Simulation summary

formula  symmetry  functional  magnetic moment [μB/atom]
RhSnF6  P-1  r2SCAN meta-GGA  0.1